DFT results

DFT (r2SCAN) run on RuRh4Al5 (P4/mmm) finished: interband part of Im ε(ω) at a photon energy of 3 eV = 12, interband part of Im ε(ω) at a photon energy of 5 eV = 5.5
DFT (r2SCAN) run on Hf4AgSi4 (C2/m) finished: ΔEf = -0.69 eV atom⁻¹
DFT (r2SCAN) run on SrIn3 (P6_3/mmc) (remark: elastically unstable) finished: 11 component of the elastic stiffness tensor in Voigt notation = 25.0 GPa, 12 component of the elastic stiffness tensor in Voigt notation = 36.4 GPa, 13 component of the elastic stiffness tensor in Voigt notation = 32.3 GPa, 33 component of the elastic stiffness tensor in Voigt notation = 61.4 GPa, 44 component of the elastic stiffness tensor in Voigt notation = 15.0 GPa
DFT (r2SCAN) run on BaPt2SnAs (P21/m) finished: 5p-projected electron count per Sn site in the occupied bands = 2.9, normalized first moment of the occupied Sn 5p projected density of states about EF = -3.20 eV, 4s-projected electron count per As site in the occupied bands = 1.8, normalized first moment of the occupied As 4s projected density of states about EF = -11.26 eV, 4p-projected electron count per As site in the occupied bands = 3.7, normalized first moment of the occupied As 4p projected density of states about EF = -3.72 eV